Calculated properties

La2AgIn2 (C2/m) by r²SCAN => single-crystal elastic constant C11 76.4 GPa, single-crystal elastic constant C12 43.1 GPa, single-crystal elastic constant C13 31.5 GPa, single-crystal elastic constant C22 93.7 GPa, single-crystal elastic constant C23 42.5 GPa, single-crystal elastic constant C33 86.3 GPa
C6H8N2O6 (P-1) by r2SCAN+rVV10 => single-crystal elastic constant C24 0.7 GPa, single-crystal elastic constant C25 6.2 GPa, single-crystal elastic constant C26 -5.0 GPa, single-crystal elastic constant C34 -0.1 GPa, single-crystal elastic constant C35 4.3 GPa, single-crystal elastic constant C36 2.0 GPa
BaAgZn3 intermetallic (Fmm2) by r²SCAN => single-crystal elastic constant C11 54.5 GPa, single-crystal elastic constant C12 50.1 GPa, single-crystal elastic constant C13 42.6 GPa, single-crystal elastic constant C22 52.5 GPa, single-crystal elastic constant C23 45.3 GPa, single-crystal elastic constant C33 58.5 GPa
NiCr2S4 (C2/m) by r²SCAN => single-crystal elastic constant C46 1.9 GPa